Ca4Ag3Ge (space group R-3m, No. 166) | DFT (PBEsol) | volume: 23.7 Å3/atom
ordered Cd0.5Hg0.5Se (space group P4/mmm, No. 123) | DFT (r2SCAN) | density of states N(E) averaged over approximately E_F ± 0.2 eV: 0.305 states/eV per atom | mean Fermi velocity ⟨v_F⟩: 5.415 10⁵ m/s | Voigt–Reuss–Hill shear modulus: 25.12 GPa | E_VRH: 67.15 GPa | single-crystal elastic constant C11: 102.6 GPa | single-crystal elastic constant C12: 51.05 GPa
HfPtS4 (space group P-3m1, No. 164) | DFT (LDA) | calculated bandgap energy: 0.40 eV
Sn2SeTe, sheet | hybrid DFT (HSE06) | calculated minimum direct energy gap: 0.889 eV